First-principles data

Crystal; Space group; Method; Total magnetic moment per atom [μ_B/atom]
Y3CdC; Pm-3m, #221; r2SCAN+rVV10; 0.20